gaseous SiMe2(OtBu), name: (tert-butoxo)dimethylsilicon by binary-encounter-Bethe (BEB) theory on G0W0 levels//ωB97X-D3(BJ) (remark: not checked against measurements) -> position of the maximum in the electron ionisation cross-section 72 eV
rutile TiO2 supercell (16 formula units) with 1 In and 1 P substituting for Ti atoms, energetically preferred among the configurations studied, no residual stress, space group No. 8 (Cm), a ≤ b (ideal rutile host axes), monodomain at 0 K with strain held fixed by r2SCAN+rVV10 with PBEsol's Born charges and ε∞ (remark: this method missed its lab check; the cell is polar, so this may be a frozen ferroelectric's response; undoped rutile TiO2 comes out much too soft) -> ⟨εs⟩ 208, static dielectric tensor component εaa 239, total (electronic + ionic) dielectric constant along b 239, εc(0) 145
aqueous conversion of [Zr(C5H7O2)2(H2O)4]²⁺ (square antiprismatic, singlet, ligand bound by 4 carbonyl O) to [Zr(C5H7O2)2(H2O)3]²⁺ (capped trigonal prismatic, singlet, ligand bound by 4 carbonyl O), balanced by liquid water; ligand, in any protonation state: acetylacetonate by r2SCAN-D4/SMD//B3LYP-D4 with no outer waters (remark: not checked against measurements) -> standard-state Gibbs free energy change (25 °C) 11.0 kJ mol⁻¹
beta-trisilicon tetranitride, Si-H pair (Si_N–H_i), on N bonded to 3 Si at 1.74 Å on average, magnetization 0 μB per cell at charge 0 and 1 μB per cell at charge -1 by DFT-HSE06 (remark: one charge is never the lowest (negative U)) -> acceptor ionization energy (0/−) 4.98 eV, (0/−) charge transition level below the CBM 0.79 eV
aqueous oxidation of the Ge-Si bond of Ge(OH)-Si at a corner of a ten-atom cage cut from silicon and capped with H, as on a (111) face, with Si elsewhere (a cluster model of SiGe) by peracetic acid, stepwise oxidative pathway, 1 M etchant, 3 added explicit waters by r2SCAN-D4/SMD//B3LYP-D4 (remark: this method missed its lab check; the change with temperature is unreliable; ωB97M-V's barriers for Ge and SiGe are far above those from measured etch rates) -> log10 of the Eyring rate constant per bond (s⁻¹) at 80 °C and 1 M etchant 0.9
a-Si4O5N2, reaction Si-O + HCl → Si-Cl + H-O of one molecule with one Si-O bond, site selected as typical, Si–O distance 1.62 Å, first shell of 3 O and 1 N for the attacked Si and 2 Si for the leaving O, Si–O–Si = 124° by PBE0-D3(BJ) on r2SCAN+rVV10 geometries (remark: a learned potential made the glass; the attacked bond doesn't fully break) -> calculated Eg (Γ point, TS) 6.68 eV, calculated zone-center band gap of the reacted supercell 6.68 eV
unsupported (112) nanosheet comprising 8 cationic layers of t-HfO2 (P42/nmc), indexing cell: 3.6 × 3.6 × 5.2 Å, surface substitution: O → 2 F, count on each face: 2 per 36 Å² cell by LDA on r2SCAN+rVV10 geometries (remark: not checked against measurements; the bare film is only metastable; it may have no barrier to the lower form; only metastable) -> formation energy of the F-substituted slab from the clean slab and HF with loss of H2O, per O replaced by 2 F (negative if favourable) -2.728 eV
InF3(01-12), reaction In* + 3 F* + 3 CF3COOH(g) → In vacancy + In(CF3COO)3(g) + 3 HF(g) at a top In atom (originally bonded to 6 F), 1.17 nm² cell by rev-vdW-DF2//r2SCAN+rVV10 (remark: r2SCAN+rVV10 missed its lab check on which materials etch) -> energy of the overall reaction per atom removed 3.14 eV